{"formula": "adsorbed SiF4 on clean InP(110)", "case": "non-dissociative adsorption, θ = 0.68 nm⁻²", "xc": "r²SCAN+rVV10", "nearest nonbonded approach of adsorbate F to surface In [Å]": 2.83, "largest change in silicon-fluorine bond length on adsorption [Å]": 0.013}